Computed values

4H-SiC, H at an interstitial site paired with the C vacancy, C_h site, net magnetic moment 1 μB at q = +2 and 0 μB at q = +1, not the lowest-energy form but a metastable one at q = +1 / HSE06 + one-dimensional multiphonon theory (remark: one charge is never the lowest (negative U); from an extrapolated curve; other routes probably dominate; such values missed their lab check badly, and real capture can be far faster) / hole capture cross-section σp at 300 K via direct multiphonon emission, defect charge q = +1 before capture 2.5e-20 cm² / hole capture cross-section σp at 150 K via direct multiphonon emission, defect charge q = +1 before capture 4.5e-21 cm² / hole capture cross-section σp at 450 K via direct multiphonon emission, defect charge q = +1 before capture 5.1e-20 cm² / direct multiphonon rate coefficient for hole capture at T = 300 K into the defect with initial charge q = +1 2.3e-13 cm³/s / activation energy of the hole capture cross section near 300 K for charge state +1 0.05 eV
baddeleyite-type HfO2, O vacancy paired with a S-for-O substitution, 3-fold Hf-coordinated O site (mean distance 2.08 Å) and 3-fold Hf-coordinated O site (mean distance 2.08 Å), total magnetic moment 1 μB for q = +3 and 0 μB for q = +2, metastable configuration for q = +2 / DD-r2SCAN + one-dimensional multiphonon theory with HSE06 coupling (remark: it has rearranged away from the named sites; one charge is never the lowest (negative U); the host also self-traps holes; the repulsion is overstated; such values missed their lab check badly, and real capture can be far faster) / hole capture cross-section σp at 300 K via direct multiphonon emission, defect charge q = +2 before capture 1.7e-19 cm²